Computed values

transition-state theory on HSE06-D3(BJ)//r²SCAN+rVV10 with a ωB97M-V cluster correction gives the reaction Si-H* + BCl3 → Si-Cl* + BHCl2 (ligand's swap with surface hydrogen) on H-terminated Si(100)-(2×1) with one H per dimer atom (simulation box cross-sectional area: 1.18 nm2) (remark: not checked against measurements) a log10(k$_f$/s⁻¹) at 300 °C starting from the adsorbed pre-reaction complex of 5.5 and a log10(k$_f$/s⁻¹) at 400 °C starting from the adsorbed pre-reaction complex of 6.4.

PBEsol ΔSCF on HSE06 geometries predicts that an O atom (bonded to 1 Si at 1.56 Å and 1 Al at 1.73 Å with an angle of 163°; 3.3 Å from the defect's centre; 2.7 Å into the amorphous Al2SiO5 from the interface at the Ga face (0001) of GaN) at a Ga dangling bond (backed by three N) with added F (charge 0; 0.2 Å into the GaN from the interface at the Ga face (0001) of GaN) in a stack of Al$_2$SiO$_5$ layer on the (0001) surface of GaN (remark: atoms' shifts narrowly missed their lab check; one small model of the interface) has a ΔBE (O 1s, same atom, with defect minus without) of -0.23 eV, a ΔE$_B$^initial(O 1s) vs. the same atom without the defect of -0.29 eV and a screening part of the defect-induced O 1s core-level shift (same atom, with vs. without the defect) of 0.06 eV.